Computed values

TASK predicts that an In vacancy near the interface of Al2O3 on cation-terminated In0.5Ga0.5As(001) (0.3 Å into the In0.5Ga0.5As from interface 2, the lower cation-terminated (001) face of In0.5Ga0.5As against Al2O3, at a site bonded to 2 As + 3 O) (remark: one site in one model; the defect moves or rebonds away from this site; includes a wider rearrangement of the stack; not converged with the cell's size; the same calculation in HSE06 missed its lab check) has an effective correlation energy U (negative for negative-U behavior), charge state +1 of 1.96 eV and an effective correlation energy U (negative for negative-U behavior), charge state 0 of -1.18 eV.
TASK predicts that a vacancy on an O site near the interface of SiO2 with polar-face 4H-SiC (structure model 3) (2.7 Å into the amorphous SiO2 from interface 1, the Si face, (0001), of 4H-SiC against SiO2, at a site bonded to 2 Si) (remark: one site in one model; the same calculation in HSE06 missed its lab check) has an effective correlation energy U (negative for negative-U behavior), charge state +1 of -1.17 eV.
HSE06 (relaxed in HSE06) predicts that O interstitial in amorphous Ga2O3 (at a site where it rests at charge 0 as a peroxide ion, with O bonded to Ga at 1.97 Å, Ga at 1.98 Å, and O bonded to Ga at 1.94 Å, Ga at 1.95 Å) (remark: a learned potential made the glass; not checked against measurements, and a related check on crystals missed; one site in one model; includes a lasting rearrangement of the glass) has an effective U parameter (correlation energy) of -0.77 eV.
DD-PBE0 predicts that interstitial O in amorphous In-Ga-Zn oxide (In:Ga:Zn = 1:1:2) (at a site where it rests at charge 0 as a peroxide ion, with O bonded to Ga at 1.97 Å, Ga at 2.05 Å, and O bonded to Ga at 1.92 Å, Zn at 1.95 Å) (remark: a learned potential made the glass; not checked against measurements, and a related check on crystals missed; a single hole may be bound too weakly; one site in one model; includes a lasting rearrangement of the glass; a lower form of another sort isn't counted) has an effective U parameter (correlation energy) of -1.19 eV.
hybrid DFT (HSE06) predicts that the O interstitial at the a-SiO2/a-InGaZnO4 interface, structural model 2 (0.4 Å into the amorphous SiO2 from interface 2, bonded to 2 O at charge +2, bonded to 1 Si + 2 Zn at charge -2) (remark: one site in one model; includes a wider rearrangement of the stack; this method missed its lab check) has an effective correlation energy U (negative for negative-U behavior), charge state 0 of 0.21 eV.
DFT (r2SCAN) predicts that interstitial O near the interface of SiO2 with Al0.25Ga0.75N of either polarity (0.3 Å into the amorphous SiO2 from interface 2, the N face, (000-1), of Al0.25Ga0.75N against SiO2, bonded to 1 Ga + 1 O + 1 Si at charge +2, bonded to 1 Ga + 1 Si at charge -2) (remark: one site in one model; the defect moves or rebonds away from this site; not converged with the cell's size; an unsure charge correction; its depth differs with its charge; the same calculation in HSE06 missed its lab check) has an effective correlation energy U (negative for negative-U behavior), charge state -1 of -2.03 eV.
DFT (r2SCAN) gives self-trapped holes (a peroxide at charge +2) in amorphous Ga-Zn oxide (Ga:Zn = 1:5) (on atoms within a few Å of an O site at the top of the valence band, originally bonded to Ga at 1.89 Å, Zn at 2.02 Å, Zn at 2.08 Å, Zn at 2.16 Å) (remark: a learned potential made the glass; not checked against measurements, and a related check on crystals missed; a single hole may be bound too weakly; one site in one model; includes a lasting rearrangement of the glass; a lower form of another sort isn't counted; the holes would rather be in the valence band) an effective U parameter (correlation energy) of -1.41 eV.
TASK gives near-interfacial V_O in an amorphous HfO2/In2O3 bilayer, both layers amorphous (1.0 Å into the amorphous HfO2 from interface 1, at a site bonded to 3 Hf + 1 In) (remark: one site in one model; not converged with the cell's size; a lower structure may be missing; the same calculation in HSE06 missed its lab check) an effective correlation energy U (negative for negative-U behavior), charge state +1 of -0.81 eV.
DFT (r2SCAN) gives V_As near the HfO2/GaAs(001) interface (Ga-terminated GaAs) (7.6 Å into the GaAs from interface 1, the upper cation-terminated (001) face of GaAs against HfO2, at a site bonded to 4 Ga) (remark: one site in one model; the defect moves or rebonds away from this site; includes a wider rearrangement of the stack; the same calculation in HSE06 missed its lab check) an effective correlation energy U (negative for negative-U behavior), charge state -2 of -0.43 eV.
HISS predicts that a regular O atom (as a self-trapping site) near the interface of amorphous HfO2 on amorphous SiO2 (1.1 Å into the amorphous HfO2 from interface 1, at a site bonded to 2 Hf) (remark: one site in one model; the same calculation in HSE06 missed its lab check) has an effective correlation energy U (negative for negative-U behavior), charge state +1 of -0.36 eV.
TASK predicts that oxygen vacancy near the Al2O3/Ge(001) interface (0.4 Å into the amorphous Al2O3 from interface 1, the upper (001) face of Ge against Al2O3, at a site bonded to 1 Al + 2 Ge) (remark: one site in one model; includes a wider rearrangement of the stack; the carrier is trapped on other atoms nearby; its rebonding leaves an atom further out short of a bond; not converged with the cell's size; the same calculation in HSE06 missed its lab check) has an effective correlation energy U (negative for negative-U behavior), charge state -1 of -0.81 eV.
HISS predicts that near-interface V_O, amorphous SiO2 on 1L MoS2 (7.5 Å into the amorphous SiO2 from interface 1, at a site bonded to 2 Si) (remark: one site in one model; includes a wider rearrangement of the stack; not converged with the cell's size; the same calculation in HSE06 missed its lab check) has an effective correlation energy U (negative for negative-U behavior), charge state +1 of -2.56 eV.
hybrid DFT (HSE06) gives interstitial C near the interface of Al2O3 on 4H-SiC(0001) (0.7 Å into the amorphous Al2O3 from interface 1, the Si face, (0001), of 4H-SiC against Al2O3, bonded to 1 C + 3 Si at charge +2, bonded to 4 Si at charge -2) (remark: one site in one model; includes a wider rearrangement of the stack; the defect moves or rebonds away from this site; its depth differs with its charge; this method missed its lab check) an effective correlation energy U (negative for negative-U behavior), charge state +1 of -1.77 eV.
r2SCAN+rVV10 predicts that interstitial H near the interface of amorphous HfO2 on monolayer WSe2 (5.3 Å into the amorphous HfO2 from interface 1, bonded to 1 O at charge +1, bonded to 3 Hf at charge -1) (remark: one site in one model; its depth differs with its charge; the same calculation in HSE06 missed its lab check) has an effective correlation energy U (negative for negative-U behavior), charge state 0 of -3.06 eV.
HSE06 (relaxed in HSE06) gives a single N-for-O substitution in a low-density model of amorphous InGaZnO4 at 4.75 g/cm³ (at an O site originally bonded to Ga at 1.84 Å, In at 2.04 Å, In at 2.11 Å) (remark: a learned potential made the glass; not checked against measurements, and a related check on crystals missed; one site in one model) an effective U parameter (correlation energy) of -0.23 eV.
hybrid DFT (HSE06) predicts that an O vacancy near the interface of nitrided SiO2 on Si(110) (3.4 Å into the amorphous SiO2 from interface 1, at a site bonded to 2 Si) (remark: one site in one model; this method missed its lab check) has an effective correlation energy U (negative for negative-U behavior), charge state +1 of -1.50 eV.